formula & space group & theory & result \\
\hline
LaMgSn$_6$ & P4/mmm, no. 123 & DFT (r2SCAN) & plasma frequency ω$_p$ 5.44 eV; rms electron group velocity at E$_F$ 8.24 ×10⁵ m/s; product of electrical resistivity ρ and carrier mean free path λ 14.8 ×10⁻¹⁶ Ω m²; minimum plasma frequency 4.83 eV; ħω_p (max) 5.73 eV; ρλ product along the best axis 13.7 ×10⁻¹⁶ Ω m² \\
CaLa$_2$Ag$_6$ & P6/mmm, no. 191 & DFT (r2SCAN) & La NQCC (absolute value) 22.4 MHz; max. NQR freq. (La) 4.81 MHz; main component V$_{zz}$ of the EFG tensor at Ag 9.86 ×10²¹ V/m²; EFG asymmetry parameter η at the Ag site 0.17 \\
ZnMnSnO$_4$ & P4$_1$22, no. 91 & r2SCAN+U & magnitude of m$_s$(Mn) with SOC 4.22 μ_B \\
AgCuF$_6$ & R$\bar{3}$, no. 148 & DFT (r2SCAN) & modulus of rigidity 29.5 GPa; elastic modulus (E) 67.6 GPa; Poisson's ratio ν 0.15; density ρ 4.75 g/cm3; B 27.3 GPa; universal anisotropy index (5G_V/G$_R$ + K$_V$/K$_R$ − 6) 4.2 \\